crystal & symmetry & case & method & remark & result \\
\hline
CaNb2Ru3 & P4/mmm & W substituting for Nb, 1 in 8 & r2SCAN & - & lattice parameter along the a axis 3.175 angstrom; c-axis length 10.24 angstrom; mean distance between the dopant and its 8 nearest neighbours 2.676 angstrom; atomic volume change ΔΩ/Ω$_{0}$ -0.100 % \\
IrGeSe & P-1 & - & r2SCAN & - & lattice parameter along the a axis 6.148 angstrom; lattice parameter b 6.157 angstrom; c-axis length 6.259 angstrom \\
Cr3Si-type Nb$_{3}$Si & - & Ga-for-Si substitution, 1 in 8 & r2SCAN & - & lattice parameter along the a axis 5.108 angstrom; mean distance between the dopant and its 12 nearest neighbours 2.894 angstrom; atomic volume change ΔΩ/Ω$_{0}$ 0.556 % \\
HfTaNb2C4 & R3m & P substituting for C (next to 3 Hf and 3 Nb), 1 in 16 & r2SCAN & - & lattice parameter along the a axis 3.220 angstrom; c-axis length 31.56 angstrom; mean distance between the dopant and its 6 nearest neighbours 2.438 angstrom; atomic volume change ΔΩ/Ω$_{0}$ 2.765 % \\
tetragonal YInV$_{2}$O$_{8}$ & I-4m2 & - & HSE06 & - & lattice parameter along the a axis 6.975 angstrom; c-axis length 6.265 angstrom; crystallographic density D$_{x}$ 4.725 g/cm^3; ⟨d$_{NN}$⟩ 1.785 angstrom; minimum distance between any two atoms 1.691 angstrom \\
tetragonal Mn$_{2}$Pd$_{3}$ & I4/mmm & Pt-for-Pd substitution (next to 5 Mn and 9 Pd), 16.7% Pt & r2SCAN & not the ground state; doubtful: the cells may differ in a second way, such as a distortion that only some of them made, so their differences needn't come from the stated change & lattice parameter along the a axis 3.004 angstrom; c-axis length 16.62 angstrom; mean distance between the dopant and its 14 nearest neighbours 2.895 angstrom; atomic volume change ΔΩ/Ω$_{0}$ -0.179 % \\
wurtz-stannite Cu$_{2}$HgSiSe$_{4}$ & - & Ge-for-Si substitution, 1 in 4 & r2SCAN & - & lattice parameter along the a axis 8.063 angstrom; lattice parameter b 6.830 angstrom; c-axis length 6.603 angstrom; mean distance between the dopant and its 4 nearest neighbours 2.398 angstrom; atomic volume change ΔΩ/Ω$_{0}$ 0.751 % \\
tetragonal NaHgPS$_{4}$ & I-4 & - & PBEsol & - & lattice parameter along the a axis 6.341 angstrom; c-axis length 9.161 angstrom; crystallographic density D$_{x}$ 3.451 g/cm^3; ⟨d$_{NN}$⟩ 2.220 angstrom; minimum distance between any two atoms 2.054 angstrom \\
tetragonal Li$_{2}$CrF$_{6}$ & P4$_{2}$/mnm & - & PBEsol & - & lattice parameter along the a axis 4.582 angstrom; c-axis length 8.843 angstrom \\
In4P3As & P3m1 & Sn substituting for In (site 4 of 8), 1 in 24 & r2SCAN & - & lattice parameter along the a axis 4.216 angstrom; c-axis length 27.62 angstrom; mean distance between the dopant and its 4 nearest neighbours 2.634 angstrom; atomic volume change ΔΩ/Ω$_{0}$ 0.588 % \\
trigonal ordered Sn$_{0.1875}$Ge$_{0.6875}$Si$_{0.125}$ & P3m1 & Sb-for-Ge substitution (site 8 of 11), 1 in 33 & r2SCAN & - & lattice parameter along the a axis 4.137 angstrom; c-axis length 26.98 angstrom; mean distance between the dopant and its 4 nearest neighbours 2.672 angstrom; atomic volume change ΔΩ/Ω$_{0}$ 1.488 % \\
tetragonal Pt$_{5}$PbP & P4/mmm & - & r2SCAN & - & lattice parameter along the a axis 3.975 angstrom; c-axis length 7.291 angstrom; crystallographic density D$_{x}$ 17.50 g/cm^3; ⟨d$_{NN}$⟩ 2.541 angstrom; average bond length from Pb to its 12 closest atoms 2.935 angstrom \\
PdAl & - & slab model of the (110) surface, about 10 Å thick & PBEsol & - & lattice parameter along the a axis 4.851 angstrom; lattice parameter b 6.860 angstrom; ⟨d$_{NN}$⟩ 2.517 angstrom; separation of the outermost nuclei along the surface normal 9.553 angstrom \\
monoclinic Ge$_{2}$Sb$_{2}$SeTe$_{4}$ & Cm & - & r2SCAN & - & lattice parameter along the a axis 13.39 angstrom; lattice parameter b 5.995 angstrom; c-axis length 9.460 angstrom \\
rhombohedral CdAlBiTe & R3m & - & r2SCAN & - & lattice parameter along the a axis 4.548 angstrom; c-axis length 22.49 angstrom \\
Ru3Co2NiCu2 & C222 & - & r2SCAN & - & lattice parameter along the a axis 5.167 angstrom; lattice parameter b 7.289 angstrom; c-axis length 5.180 angstrom \\
monoclinic PtInF$_{6}$ & C2/m & - & rVV10 & - & lattice parameter along the a axis 5.413 angstrom; lattice parameter b 8.257 angstrom; c-axis length 5.361 angstrom \\
cubic CuSnBi & F-43m & - & r2SCAN & - & lattice parameter along the a axis 6.628 angstrom \\
tetragonal perovskite SrHfO$_{3}$ & - & Ru-for-Sr substitution, 1 in 6 & HSE06 & - & lattice parameter along the a axis 5.693 angstrom; c-axis length 8.236 angstrom; mean distance between the dopant and its 8 nearest neighbours 2.631 angstrom; atomic volume change ΔΩ/Ω$_{0}$ -1.511 % \\
Ag2InGaSe2Te2 & C2 & - & r2SCAN & - & lattice parameter along the a axis 8.865 angstrom; lattice parameter b 11.92 angstrom; c-axis length 6.198 angstrom \\
monoclinic La$_{4}$SbP$_{2}$Se & P2/m & C-for-P substitution (site 1 of 2), 1 in 8 & r2SCAN & - & lattice parameter along the a axis 7.524 angstrom; lattice parameter b 4.345 angstrom; c-axis length 7.640 angstrom; mean distance between the dopant and its 6 nearest neighbours 2.833 angstrom; atomic volume change ΔΩ/Ω$_{0}$ -1.139 % \\
cubic HfAuAl & F-43m & Ga-for-Al substitution, 1 in 16 & r2SCAN & - & lattice parameter along the a axis 6.248 angstrom; mean distance between the dopant and its 4 nearest neighbours 2.736 angstrom; atomic volume change ΔΩ/Ω$_{0}$ -0.076 % \\
trigonal ordered W$_{0.5}$Mo$_{0.5}$CuAl$_{4}$ & P312 & Ga-for-Al substitution (next to 6 Al, 3 Cu and 3 W), 1 in 24 & r2SCAN & - & lattice parameter along the a axis 4.888 angstrom; c-axis length 8.509 angstrom; mean distance between the dopant and its 12 nearest neighbours 2.763 angstrom; atomic volume change ΔΩ/Ω$_{0}$ 0.026 % \\
Zr4InSiC2 & P-6m2 & - & r2SCAN & - & lattice parameter along the a axis 3.347 angstrom; c-axis length 14.28 angstrom \\
tetragonal Y$_{2}$Rh$_{5}$P$_{2}$ & P4/mmm & - & r2SCAN & - & lattice parameter along the a axis 4.076 angstrom; c-axis length 8.684 angstrom \\
AgZn2GaSe4 & I-42m & Sn substituting for Ga, 1 in 4 & r2SCAN & - & lattice parameter along the a axis 5.836 angstrom; c-axis length 11.44 angstrom; mean distance between the dopant and its 4 nearest neighbours 2.684 angstrom; atomic volume change ΔΩ/Ω$_{0}$ 2.479 % \\
monoclinic Ga$_{3}$Al$_{3}$P$_{5}$Sb & Cm & Mg-for-Al substitution (site 1 of 3), 1 in 9 & r2SCAN & - & lattice parameter along the a axis 17.41 angstrom; lattice parameter b 3.896 angstrom; c-axis length 7.930 angstrom; mean distance between the dopant and its 4 nearest neighbours 2.490 angstrom; atomic volume change ΔΩ/Ω$_{0}$ 0.648 % \\
rhombohedral Co$_{2}$PtNi$_{3}$ & R-3m & - & r2SCAN & - & lattice parameter along the a axis 5.055 angstrom; c-axis length 18.78 angstrom; crystallographic density D$_{x}$ 11.72 g/cm^3; ⟨d$_{NN}$⟩ 2.503 angstrom; minimum distance between any two atoms 2.496 angstrom \\
monoclinic Cd$_{2}$HgSe$_{3}$ & P2$_{1}$ & - & r2SCAN & - & lattice parameter along the a axis 4.354 angstrom; lattice parameter b 7.106 angstrom; c-axis length 11.49 angstrom \\
tetragonal YVGe & P4/nmm & - & r2SCAN & - & lattice parameter along the a axis 3.887 angstrom; c-axis length 7.724 angstrom; crystallographic density D$_{x}$ 6.048 g/cm^3; ⟨d$_{NN}$⟩ 2.703 angstrom; minimum distance between any two atoms 2.599 angstrom \\
orthorhombic Ni$_{2}$InTe & Pbcm & - & r2SCAN & - & lattice parameter along the a axis 8.000 angstrom; lattice parameter b 6.807 angstrom; c-axis length 5.119 angstrom \\
monoclinic SnZnSeTe & Cm & - & r²SCAN+rVV10 & - & lattice parameter along the a axis 12.10 angstrom; lattice parameter b 4.195 angstrom; c-axis length 4.444 angstrom \\